With r2SCAN+rVV10//rev-vdW-DF2, we obtain for the reaction H2* + O* → OH* + H* on Mo/Si-terminated tetragonal MoSi2(110) (remark: not checked against measurements) a reaction energy with each species adsorbed separately of 0.57 eV. With RPBE//r2SCAN+rVV10, we obtain for the etch step (*N)3Si(NH2) + HF(g) + H2O(g) → (*N)2SiF(NH2) + *NH + H2O(g) (HF breaking the Si-N back bond, with H2O as the proton's relay) on amorphous Si3N4 with 4.3 NH2 and 4.3 NH per nm² (at the Si that starts bonded to N at 1.72, N at 1.75, N at 1.77 and N at 1.77 Å, whose 1.77 Å bond breaks, 1.16 nm² cell) (remark: not checked against measurements; its edge-sharing tetrahedra may be unusually reactive; one patch of a glass that a learned potential made; one site of one small amorphous model; the surface is metastable, as it has a lower form) an energy of the separated products relative to the separated reactants of -0.61 eV, an E(adsorbed products) − E(separated reactants) of -0.67 eV and an energy required to desorb the volatile reaction product of 0.05 eV. With rev-vdW-DF2//r2SCAN+rVV10, we obtain for the reaction MoO2Cl2 → MoO2Cl2* (between the inhibitors) at a full inhibitor layer of butanoic acid (bound by nPrCOOH → C4H7O* + O* + ½ H2; 3.9 per nm²) on clean Mo(110) (simulation cell cross-section 1.54 nm²) (remark: not checked against measurements; the inhibitors move aside, over an unknown barrier) an energy change of reaction from isolated reactants to adsorbed products of -1.80 eV. Calculations on the decomposition of surface-bound CH2NH to surface-bound CHNH and hydrogen adatom on Co(0001) with optB88-vdW//rev-vdW-DF2 (remark: not checked against measurements) yield a reaction energy with each species adsorbed separately of -0.26 eV. With RPBE//rev-vdW-DF2, we obtain for the reaction Rh(Me-amd)(CO)2* → Rh(CH3NC(CH3)NCH2)(CO)2* + H* on Rh(111) (Me-amd: N,N'-dimethylacetamidinate) (remark: this method puts whole depositions too far uphill; a bond is so stretched that an adsorbate may be little more than its pieces; a ligand is bound by another atom than usual) a reaction energy with each species adsorbed separately of 0.11 eV. Calculations on CoCl2* + SiI3* → CoCl* + SiClI3* on CoSi(100) (Co/Si termination) with rev-vdW-DF2 (remark: this method puts whole depositions too far uphill; an adsorbate has partly split) yield a reaction energy with each species adsorbed separately of 0.65 eV. Calculations on the reaction NH3* + F* → NH2* + HF* on Ru(0001) with optB88-vdW//rev-vdW-DF2 (remark: not checked against measurements) yield a reaction energy with each species adsorbed separately of 0.66 eV. Calculations on the reaction RuO4 → RuO4* (between the inhibitors) at a full inhibitor layer of trichloro(propyl)silane (bound by Si(nPr)Cl3 → SiC3H7Cl2* + Cl*; 2.0 per nm²) on bare Cu(111) (1.48 nm² cell) with rev-vdW-DF2//r2SCAN+rVV10 (remark: not checked against measurements; the inhibitors move aside, over an unknown barrier) yield an energy change of reaction from isolated reactants to adsorbed products of -2.94 eV.